Computed values

compound & symmetry & method & remark & ΔEf [eV per atom] \\
\hline
C3Pb2Si3Sn2 & No. 156 & PW91 & doubtful: it includes the strain energy of another functional's geometry & 0.38 \\